DFT results

Co4Rh (I4/m) was studied in r2SCAN, where its density of states within about 0.4 eV of the Fermi energy equals 0.823 states/eV per atom, its DOS spin polarization near EF equals -64.39 %, its highest Γ-point phonon frequency of the simulation cell equals 251.1 cm^-1 and its highest spin moment of any atom equals 2.022 μB.
Within vdW-DF, NbOsRh₂ (C2/m) is found to have a density of states within about 0.4 eV of the Fermi energy of 0.727 states/eV per atom.
Within PBEsol, HfAl₂ (P6/mmm) is found to have a density of states within about 0.4 eV of the Fermi energy of 0.528 states/eV per atom and a highest Γ-point phonon frequency of the simulation cell of 424.3 cm^-1.
Within PBEsol, Nb₁₀MnRe (I4/mmm) is found to have a density of states within about 0.4 eV of the Fermi energy of 0.945 states/eV per atom.